- ordered ScAl1.5In1.5O6 (R3): MACE-MPA-0 (machine-learned potential) C44 77.43 GPa, highest Γ-point phonon frequency of the simulation cell 669.3 1/cm, energy relative to the composition-weighted average of ScIn3O6 and ScAl3O6 in their R3 forms 39.84 meV per atom, isotropic Poisson ratio (VRH) 0.294, isotropic aggregate VP 7.284 km/s, S-wave velocity of the polycrystalline material 3.932 km/s
- In2TeSe (P4/mmm): SevenNet-0 (machine-learned potential) C44 7.48 GPa, isotropic Poisson ratio (VRH) 0.371, isotropic aggregate VP 3.067 km/s, S-wave velocity of the polycrystalline material 1.387 km/s, Debye temperature derived from elastic moduli 151.9 K